Calculated properties

| crystal | system | method | remark | result |
|---|---|---|---|---|
| reaction Ir(cod)* → Ir(cyclo[CH2CH2CHCHCH2CHCHCH])* + H* on Al/Ir-terminated IrAl(110) | cod: 1,5-cyclooctadiene | rev-vdW-DF2 | this method missed its lab check | Ea from the adsorbed reactant 1.08 eV |
| H-terminated Si(001)-(2×1) | neutral N atom on Si's site, 2.36 nm² cell | rev-vdW-DF2//r2SCAN+rVV10 | r2SCAN+rVV10 missed its lab check | segregation energy from the ninth atomic layer to the top atomic layer, with that site's H gone to the gas as ½ H2 (negative if favourable) -1.37 eV |